Computed values

1. KAuCl2 [R-3m]: r2SCAN with spin–orbit coupling valence spin splitting 0.00 meV, valence spin splitting coefficient α 0.00 eV Å, conduction spin splitting 0.00 meV, conduction spin splitting coefficient α 0.00 eV Å
2. Sn<sub>2</sub>Ni<sub>3</sub>Ca<sub>2</sub> [Pmma]: r2SCAN volume 20 Å³ per atom